| Formula | System | Method | Remark | Electronic adsorption energy ΔE_ads, exothermic negative [eV] |
|---|---|---|---|---|
| C2H6 adsorbed on bare rutile TiO2(110) | coverage 0.87 per nm², intact | r2SCAN+rVV10 | depends on the slab's thickness | -0.46 |
| SiH3(NMe2) adsorbed on hydroxylated monoclinic HfO2(001), with 7.6 bridging OH per nm² | associative (non-dissociative) adsorption at 0.95 nm⁻² | HSE06-D3//r2SCAN+rVV10 | not checked against measurements; partly dissociated, with a bond stretched by over 18% | -1.09 |
| HfCl4 adsorbed on amorphous Si3N4 with 4.3 NH2 and 4.3 NH per nm² | coverage 0.86 per nm², intact | RPA@PBEsol//r2SCAN+rVV10 | not checked against measurements; one small patch, and a learned potential made the glass; the surface is metastable, as it has a lower form | -1.86 |
| Cr(CO)6 adsorbed on Si(111)-(1×1)-H with monolayer H termination of the top Si atoms | associative (non-dissociative) adsorption at 0.87 nm⁻² | HSE06-D3//r2SCAN+rVV10 | not checked against measurements | -0.40 |